According to binary-encounter-Bethe (BEB) theory on Hartree-Fock orbitals with an ωB97M-V threshold, gaseous Ir(allyl)2 (name: bis(allyl)iridium) (remark: not checked against measurements; its ionization threshold is unsure; Hartree-Fock's electronic state may differ from DFT's) has a total electron-impact ionization cross section at 8 eV of 0.0744 Å², a total electron-impact ionization cross section at 10 eV of 0.582 Å², a total electron-impact ionization cross section at 12 eV of 1.68 Å², a total electron-impact ionization cross section at 15 eV of 3.95 Å², a total electron-impact ionization cross section at 20 eV of 8.35 Å² and a total electron-impact ionization cross section at 30 eV of 14.7 Å².
At the G₀W₀@r2SCAN + r2SCAN relaxation energies level, a zirconium substitutional on hafnium in monoclinic HfO<sub>2</sub> (space group P2<sub>1</sub>/c, no. 14) (remark: less sure for a partly filled d or f shell; the host's gap may be too narrow; not converged with the cell's size; not checked against measurements) shows a (0/-) CTL above the VBM of 5.90 eV.
According to r²SCAN, a silicon-site vacancy complexed with a fluorine substitutional on oxygen in alpha-quartz SiO<sub>2</sub> (charge -3, atom: O with 1 Si at 1.54 Å, 1.8 Å from the defect) has a ground-state partial charge on oxygen from Bader analysis of -1.54 e and a Δq<sub>Bader</sub>(O) relative to the pristine bulk of 0.08 e.
According to PBE0-D3(BJ)//ωB97X-D3(BJ), the gas-phase dissociative electron attachment e⁻ + SnCl4(NH3) → SnCl3(NH3)⁻ (as loosely held pieces) + Cl (remark: not checked against measurements) has a thermochemical threshold E<sub>th</sub>(0 K) of -0.17 eV.
At the transition-state theory on HSE06-D3(BJ)//r2SCAN+rVV10 level, the reaction O-[C3H9Si]* + MoCl5 → O-MoCl4* + [C3H9Si]Cl at a full inhibitor layer of (dimethylamino)trimethylsilane (bound by SiMe3(NMe2) + H* → SiC3H9* + C2H7N; 2.5 per nm²) on amorphous Si<sub>2</sub>N<sub>2</sub>O surface terminated with 1.7 NH<sub>2</sub>, 3.4 OH and 3.4 NH groups per nm² (at a gas pressure of 10 Pa, in a 1.18 nm² simulation cell) (remark: not checked against measurements; from a constrained structure, not a true saddle; its edge-sharing tetrahedra may be unusually reactive; its electronic state is in doubt; one patch of a glass that a learned potential made; the slab has a lower form; with estimated vibrations) shows a log10 of net reaction events per site per second at 250 °C, disregarding competing reactions of -15.9, a log10 of net reaction events per site per second at 400 °C, disregarding competing reactions of -13.0 and a log10 of net reaction events per site per second at 550 °C, disregarding competing reactions of -11.2.
At the RPBE//rev-vdW-DF2 level, the (1 0 2) surface of Rh2 Si1 (space group Pnma, no. 62) (outer planes as cut: Rh/Rh/Rh/Rh at depths of 0.0/0.1/0.3/0.7 Å, axes: 5.5 × 3.9 × 7.4 Å) (remark: not checked against measurements) shows a γ<sub>surf</sub> (at mid-range chemical potentials) of 1.98 J m-2.
At the rev-vdW-DF2 level, (10-11)-oriented, silicon-terminated hexagonal MoSi<sub>2</sub> with an atomic oxygen overlayer (slab area 1.07 × 10⁻¹⁴ cm² per cell) shows a work function of the adsorbate-covered surface at 0.9 per nm² of 5.17 eV and a mean Bader charge per adsorbate at 0.9 per nm² of -1.61 e.
At the GGA-PBEsol level, polar orthorhombic (Pca21) HfO2 with Sc on 12.5% of the cation sites and compensating vacancies on 3.12% of the O sites (stress-free, one quasi-random Hf28Sc4O62 cell) (remark: not checked against measurements) shows a ⟨ε<sub>∞</sub>⟩ of 5.07.
At the ωB97M(2)//PBE0-D3(BJ) level, the gas-phase reaction Rh(acac)3 → Rh(acac)2 + acac (acac: acetylacetonate) (remark: not checked against measurements) shows an enthalpy change for the reaction at 298 K of 308.9 kJ mol⁻¹.
According to optB88-vdW//rev-vdW-DF2, the reaction Co(PF3)* → Co* + PF3* on Si-terminated CoSi2(111) (remark: the same calculation in rev-vdW-DF2 missed its lab check; the barrier may be too low, as DFT didn't follow the whole path) has a forward activation barrier from the adsorbed reactant of 1.73 eV.
At the r2SCAN+rVV10 level, a shorted capacitor of polar (Pca21) Hf0.5Zr0.5O2 (001) between Si-ended CoSi2(001) electrodes (10 cation planes thick, ordered alloy, fluorite-type CoSi2 strained to fit the film, abrupt single-domain model, polarization counted from cubic fluorite, at the interface that the polarization points toward) (remark: not checked against measurements; the electrode is strained by up to 5.1%) shows an areal density of contacts between zirconium in the film and silicon in the electrode of 15.1 per nm², a shortest contact distance between film Zr and electrode Si atoms of 2.82 angstrom and a mean separation of film Zr and electrode Si atoms in contact across the interface of 2.93 angstrom.
At the rev-vdW-DF2 level, the reaction CH3N(CH2)CH2CH(CH3)O* → CH3N(CH)CH2CH(CH3)O* + H* on Ni(111) shows a breaking C-H bond distance at the TS of 1.68 angstrom, a ν‡ (magnitude of the imaginary frequency, fixed slab) of 900 cm-1, a net Bader charge of the adsorbate at the transition state of -0.80 e and a zero-point energy correction to the forward activation energy of -0.17 eV.
At the B3LYP-D4/C-PCM with no outer waters level, aqueous [Au(C6H5N3)(H2O)3]³⁺ (square planar, singlet, ligand bound by 1 ring N, protonated at ring N; ligand, in any protonation state: benzotriazole) shows an Au–N(ring) bond length of 1.982 angstrom, a shortest gold–water bond length of 2.014 angstrom and a d<sub>max</sub>(Au–OH2) of 2.041 angstrom.
At the r2SCAN+rVV10 level, N<sub>2</sub>O on hydroxylated wurtzite ZnO(0001) (5.6 bridging OH/nm²) (0.92 intact molecules per nm²) (remark: the slab has an unscreened polarization field) shows a shortest nonbonded O···Zn distance between adsorbate O and surface Zn of 2.89 angstrom, a largest-magnitude change in N-O bond length on adsorption (signed) of 0.001 angstrom and a maximum change in N–N bond length upon adsorption of 0.000 angstrom.
According to B3LYP-D4/C-PCM with no outer waters, aqueous [As(C6H4O2)(OH)4]⁻ (octahedral, singlet, ligand bound by 2 phenolic O; ligand, in any protonation state: catecholate) has a harmonic wavenumber of the highest-frequency mode of 3788 cm-1.
According to GGA-PBEsol, wurtzite AlN with La on 8.33% of the cation sites ((0001) film at +2% biaxial strain, one quasi-random Al44La4N48 cell, uniform polarization reversal through the layered hexagonal structure) (remark: the same calculation in r2SCAN+rVV10 missed its lab check; real films switch at far lower fields) has a homogeneous-switching coercive field from the path's steepest slope, forward of 25.3 MV/cm and an ideal coercive field from the steepest point of the switching energy profile, backward of 24.8 MV/cm.
At the r²SCAN level, (011)-twinned MnP-type NiSi with Si replaced by Cl at the twin boundary (with 3.01 solute atoms per square nanometre) shows a minimum Cl–Ni separation of 2.25 angstrom, a Bader partial charge on the Cl solute of -0.58 e and an extra boundary-normal displacement of the grains compared with the clean boundary (positive = expansion) of 0.18 angstrom.
At the B2GP-PLYP-D3(BJ)//ωB97X-D3(BJ) level, the gas-phase dissociation PMe → P + CH3 (remark: not checked against measurements) shows a 0 K bond dissociation energy of 2.65 eV.
According to r2SCAN-D4//ωB97X-D3(BJ), gaseous Ru(EtCp)⁻ (triplet, anion of: (ethylcyclopentadienyl)ruthenium) (remark: a ground state's spin is unsure) has a ΔE<sub>el</sub>(triplet → quintet) of 0.02 eV.
At the LC-ωPBE-D3(BJ)/SMD//B3LYP-D4 with no outer waters level, the complexation equilibrium [Ni(H<sub>2</sub>O)<sub>6</sub>]²⁺(aq) + C<sub>6</sub>H<sub>6</sub>NO<sub>6</sub>³⁻(aq) ⇌ [Ni(C<sub>6</sub>H<sub>6</sub>NO<sub>6</sub>)(H<sub>2</sub>O)<sub>2</sub>]⁻(aq) + 4 H<sub>2</sub>O (ligand, in any protonation state: nitrilotriacetate) (remark: the same calculation in ωB97M-V/SMD missed its lab check; the method's mean absolute error on like measurements is 8.8 log units) shows a log stability constant (log₁₀ K) at 25 °C of 34.9.
According to scalar-relativistic ωB97M-V, a pair of neutral Ge and Kr atoms in vacuum (lowest potential curve found, separated-atom asymptote set to zero) (remark: not checked against measurements) has an interaction energy at a separation of 0.6 Å of 1053.6 eV, an interaction energy at a separation of 0.7 Å of 585.6 eV, an interaction energy at a separation of 0.8 Å of 343.1 eV, an interaction energy at a separation of 0.9 Å of 213.6 eV, an interaction energy at a separation of 1 Å of 139.3 eV and an interaction energy at a separation of 1.1 Å of 93.36 eV.
According to PBE0-D3(BJ), the gas-phase reaction AuMe(thf) → AuMe + THF (thf: tetrahydrofuran) has a d(Au-O) to the leaving ligand in the reactant of 2.212 angstrom, a total WMBO to the leaving ligand of 0.16, a reciprocal of the compliance constant of the bond that breaks of 92 N/m, a Q<sub>Bader</sub>(L), L = leaving ligand, reactant geometry of 0.08 e and a bond snapping energy (electronic, unrelaxed fragments) of 89 kJ mol⁻¹.
At the harmonic transition-state theory on r2SCAN+rVV10//rev-vdW-DF2 level, the reaction Ru(Me-amd)(CO)* → Ru(CO)* + Me-amd* on Ru(0001) (Me-amd: N,N'-dimethylacetamidinate) (remark: the same calculation in rev-vdW-DF2 missed its lab check on barriers) shows a log₁₀ of the forward rate constant k<sub>f</sub> (s⁻¹) at 200 °C of 7.9, a log₁₀ of the forward rate constant k<sub>f</sub> (s⁻¹) at 300 °C of 8.8, a log₁₀ of the forward rate constant k<sub>f</sub> (s⁻¹) at 400 °C of 9.4 and a log10 of the reverse rate constant in s⁻¹ at 300 °C, per site at unit coverages of 10.2.
At the LAK level, Cu4 Sn4 Y3 (space group Immm, no. 71) (r2SCAN-relaxed structure, a < b < c) shows a specific Sharvin conductance, (111) plane of 0.256 ×10¹⁵ S/m².
At the LAK + Landauer transport level, interstitial C at a high-Σ asymmetric grain boundary in bcc W (Σ75, (3 -4 0)/(2 -11 10), 52.2°) (site no. 43 of 135 in order of increasing energy from a machine-learning potential, 0.66 solutes per nm²) (remark: the same calculation in r2SCAN missed its lab check on pure metals' clean boundaries) shows a solute-induced increase in specific grain boundary resistance of 0.040 fΩ m², a Sharvin-corrected specific resistance of 2.04 fΩ m², an average reflection probability R for electrons incident from the (3 -4 0) grain of 59.3 %, an average reflection probability R for electrons incident from the (2 -11 10) grain of 59.0 % and a G/A (Landauer) of 0.2895 ×10¹⁵ S/m².
According to rev-vdW-DF2, the dissociation of adsorbed SiH<sub>2</sub>Br<sub>2</sub> into adsorbed SiHBr<sub>2</sub> and H on Mo(321) (remark: this method missed its lab check; the path may rise further; it probably has a faster way to split; only an estimate, as no saddle converged; a reactant or product has no intact minimum) has a forward activation barrier from the adsorbed reactant of 0.29 eV and an E<sub>TS</sub> relative to the gas-phase reactant of -0.73 eV.
At the TASK on r2SCAN geometries level, ZnO:H (P63mc, [H] = 2.6×10²¹ cm⁻³, 6.25% of O sites) (neutral dopants in a periodic supercell, lattice constants fixed at the undoped r2SCAN values, 3m site symmetry, without SOC) (remark: the same calculation in HSE06 missed its lab check; another form is close in energy, and other methods may prefer it) shows a band-filling shift of the absorption edge for as many electrons in the rigid bands of the dopant-free host of 1.948 eV, an electron effective mass from the plasma frequency (undoped host, rigid bands, same n) of 0.559 m₀ and an unscreened plasmon energy of the undoped host at matched electron density in the rigid-band approximation (RBA) of 2.55 eV.
According to optB88-vdW//rev-vdW-DF2, the surface dissociation step SiClCH3* + * → SiCH3* + Cl* on Co/Si-terminated CoSi(100) (remark: the same calculation in rev-vdW-DF2 missed its lab check) has a forward activation barrier from the adsorbed reactant of 0.15 eV.
At the LAK ΔSCF on r2SCAN geometries level, an O atom (bonded to 1 Ti at 1.77 Å and 1 Zr at 2.01 Å with an angle of 137°; 2.0 Å into the amorphous ZrO2 from the electrode's outer plane) in a stack of amorphous ZrO2 between TiN(001) electrodes with 5.2 more O per nm² (remark: atoms' shifts narrowly missed their lab check; one small model of the interface; the shift's zero is unsure by a few tenths of an eV) shows an O 1s binding energy shift relative to the average in amorphous ZrO<sub>2</sub> at 3 to 5.5 Å from the metal of -0.25 eV.
According to LDA, Sr-substituted m-phase ZrO<sub>2</sub> (P21/c) with a Sr cation fraction of 9.38% and a compensating O-vacancy fraction of 4.69% (cell and ions relaxed to zero stress, single Zr<sub>29</sub>Sr<sub>3</sub>O<sub>61</sub> SQS cell) has a mean static dielectric constant at fixed strain of 19.2, a minimum principal static dielectric constant (clamped, constant strain) of 16.7, an intermediate principal component of the static permittivity tensor (clamped) of 19.9 and a largest principal static dielectric constant at fixed strain of 21.1.
According to PBE0-D3(BJ), the gas-phase reaction BH3(NCMe) → BH3 + MeCN (NCMe: acetonitrile) (remark: this method missed its lab check) has a bond dissociation enthalpy at 298 K of 108.4 kJ mol⁻¹ and an entropy change of the reaction at 298 K and 1 bar of 134 J/(mol K).
At the ωB97M-V//r2SCAN+rVV10 level, Cl<sub>2</sub> adsorbate on a bare α-Al<sub>2</sub>O<sub>3</sub>(0001) slab (0.73 intact molecules per nm²) (remark: not checked against measurements; at best metastable, as a reacted form is lower in r2SCAN+rVV10) shows an E<sub>ad</sub> (negative values indicate attraction to the surface) of -0.37 eV.